Calculated properties

MgIn<sub>2</sub>S<sub>4</sub> [Fd-3m, No. 227] by DFT (PBEsol) → lowest optical phonon frequency at Γ (imaginary shown as negative) 47.36 cm⁻¹
CaY<sub>2</sub>SnS<sub>6</sub> [P-6m2, No. 187] by PET-OMat-S (machine-learned potential) → formation energy from the elements -1.37 eV atom⁻¹
Al<sub>2</sub>Cd [I4/mmm, No. 139] by PET-OMAD-S (machine-learned potential) → mean atomic volume 18.1 Å^3/atom
W4S7Te [Cm], +0.8% uniaxial strain along [100] by PBE+D3(BJ) → lattice parameter along the a axis 11.14 Å, lattice constant b 6.374 Å, unit-cell parameter c 6.523 Å, ρ<sub>calc</sub> 8.115 g/cm3, mean NN distance 2.433 Å, shortest Te–neighbor distance in the first coordination shell 2.706 Å
cubic BaCl<sub>2</sub> by PBE+D3(BJ) → bulk modulus B<sub>0</sub> 32 GPa [experimental value: BaCl2 (Pnma): bulk modulus 47.2 GPa]
Ga<sub>3</sub>BAs<sub>4</sub> [R3m, No. 160] by DFT (PBE) → ρ<sub>calc</sub> 5.071 g/cm3, mean NN distance 2.333 Å, lattice parameter along the a axis 3.910 Å, unit-cell parameter c 38.55 Å, mean first-shell distance ⟨R⟩ for the As site 2.395 Å
ordered Si<sub>1.5</sub>Ge<sub>0.5</sub>Pd [F222, No. 22] by r2SCAN meta-GGA → theoretical band gap 0.00 eV
VZrS<sub>4</sub>, 2D sheet by revPBE (remark: doubtful: it includes the strain energy of another functional's geometry) → formation energy from the elements -1.08 eV atom⁻¹
Al<sub>6</sub>NP<sub>2</sub>As<sub>3</sub> [P3m1, No. 156] by DFT-LDA → theoretical smallest valence-to-conduction band gap at the same k-point 0.248 eV
Hf3SnO8 [P-43m] by SevenNet-l3i5 (machine-learned potential) → mean atomic volume 11.3 Å^3/atom
CuAu-ordered GaAs<sub>0.5</sub>Sb<sub>0.5</sub>, -2.4% (001) biaxial strain by r2SCAN meta-GGA (remark: without LO-TO splitting) → highest phonon wavenumber at q = 0 (without LO–TO splitting) 254 cm⁻¹
ZrNbCN [P4/mmm, No. 123], +2.4% (001) biaxial strain by DFT (PBEsol) → D(E) averaged from about 0.2 eV below to about 0.2 eV above E<sub>F</sub> 0.369 states/eV per atom, average Fermi velocity 7.763 10⁵ m/s, energy difference ΔE with respect to the unstrained lattice 28.26 meV/atom, average in-plane normal stress (+ tensile, − compressive) 15.69 GPa